Calculated properties

r2SCAN predicts that Ca2MoO4 (space group Pbca) has an AFM ordering temperature (TN) of 61 K, a magnetic ordering temperature in the mean-field approximation of 90 K, a Weiss temperature of -19 K, a bandwidth of the spin-wave dispersion of 32 meV, a maximum magnon velocity v_max of 12 km/s and a lowest spin-wave speed c_min of 2.4 km/s.
r2SCAN predicts that CoCN2 (space group P63/mmc) has an AFM ordering temperature (TN) of 244 K, a Weiss temperature of -178 K, a bandwidth of the spin-wave dispersion of 89 meV and a lowest spin-wave speed c_min of 9.2 km/s.